* Ca1 Rh6 Si4 (#187): r²SCAN formation energy -0.96 eV atom⁻¹
* C2 P1 Se3 Y6 (#12): r²SCAN formation energy -1.62 eV atom⁻¹
* VMo2S4 (C2/c): r²SCAN formation energy -1.00 eV atom⁻¹
* BiTiWO6 (C2): r²SCAN+U formation energy -2.31 eV atom⁻¹